Simulation summary

1. ZrSi2 (Cmcm), Mg_{Zr}: r2SCAN (remark: not checked against measurements) solution energy (against bulk Mg and bulk Zr) 2.85 eV
2. HfF4(100), reaction Hf* + 4 F* + 2 N2H4(g) → Hf vacancy + HfF4(N2H4)2(g) at a top Hf atom (originally bonded to 6 F), 1.52 nm² cell: HSE06-D3(BJ)//r2SCAN+rVV10 (remark: not checked against measurements) overall reaction energy per atom removed 1.07 eV
3. beta-Ga2O3 (C2/m), Fe on Ga's site next to interstitial Li, charge +1, spin 5/2, on the Ga site with 6 O at a mean 2.00 Å, about C1 symmetry, nucleus: O with 2 Ga at 1.83 to 1.96 Å and 1 Fe at 1.94 Å, 1.94 Å from the atom with the most spin: PBEsol on HSE06 geometries isotropic ¹⁷O hyperfine coupling a -13.5 MHz, axial ¹⁷O hyperfine coupling b (A∥ = a + 2b) -2.14 MHz, quadrupole coupling eQVzz/h of ¹⁷O 3.96 MHz, net spin on the atom (in its Voronoi cell) 0.191 electrons
4. homogeneous gas-phase silylation step TaI5 + Si2H6 → Ta(SiH3)I4 + SiH3I: ωB97X-D3(BJ) reaction entropy at 298 K and 1 bar 10.3 J/(mol K)
5. reactant complex of the gas-phase abstraction Mo((CH3)3CN)2Cl2 + CH3 → Mo(CH3C(CH2)(CH3)N)((CH3)3CN)Cl2 + CH4, doublet: r2SCAN-D4//ωB97X-D3(BJ) (remark: not checked against measurements) enthalpy at 298 K relative to the separated reactants -4.8 kJ/mol
6. monoclinic HfO2 (P21/c), Sr on Hf's site next to W on Hf's site, charge +1, spin 1/2, about C1 symmetry, nucleus: Sr with 7 O at 2.33 to 2.47 Å, part of the defect, 2.37 Å from the atom with the most spin: r2SCAN on HSE06 geometries (remark: this charge is never the stable one; the isotropic part lacks core polarization) isotropic ⁸⁷Sr hyperfine coupling a -21.4 MHz, axial ⁸⁷Sr hyperfine coupling b (A∥ = a + 2b) -5.48 MHz
7. indium gallium oxide (amorphous, 3 In per 1 Ga), O atom (bonded to 4 In at 2.19 to 2.36 Å), defect-free, quenched sample 6: r2SCAN (remark: such values missed their lab check; a learned potential made the glass) quadrupole coupling C_Q of ¹⁷O -2.72 MHz, field-gradient asymmetry η 0.22
8. non-crystalline Si2N2O with functional groups at areal densities of 1.7 nm⁻² (NH2), 3.4 nm⁻² (OH) and 3.4 nm⁻² (NH), etch step (*N)(*O)2SiF + HF(g) → (*N)(*O)SiF2 + *OH (HF breaking the Si-O back bond, with a neighbouring group of the surface as the proton's relay), at the Si that starts bonded to F at 1.59, O at 1.62, O at 1.62 and N at 1.70 Å, whose 1.62 Å bond breaks, 1.18 nm² cell: r2SCAN+rVV10 (remark: its edge-sharing tetrahedra may be unusually reactive; one patch of a glass that a learned potential made; one site of one small amorphous model; the surface is metastable, as it has a lower form) length of the new Si-F bond in the product 1.63 Å, length of the new O-H bond in the product (shorter of two) 0.97 Å, length of the new O-H bond in the product (longer of two) 0.97 Å